Computed values

| formula | case | functional | remark | samarium segregation energy relative to the mid-slab position, negative values favorable [eV per Sm] |
|---|---|---|---|---|
| substrate-free ZrO₂ film with a thickness of 6 cation layers, cut parallel to the (001) plane of the polar Pca21 crystal | polar c axis, 1×2 cell, 2 OH⁻ on the P+ face and 2 H⁺ on the P− face, 2 Sm_Zr + 1 V_O per 53 Å² cell, Sm in the outermost cation layer of the P+ face | r2SCAN+rVV10 | this method missed its lab check; includes a lasting rearrangement of the host; the doped film is only metastable with the dopants in the middle; includes a rearrangement of a face with the dopants in the middle | -0.411 |
| a free-standing (-111) film of 6 cation layers cut from monoclinic (P21/c) HfO2 | bare, doped with 2 Sm for Hf and 1 O vacancy per 44 Å² cell, dopants in the second cation layer | one-shot HSE06 on r2SCAN+rVV10 orbitals and geometries | the same calculation in r2SCAN+rVV10 missed its lab check; includes a move of the O vacancy to the surface | -0.472 |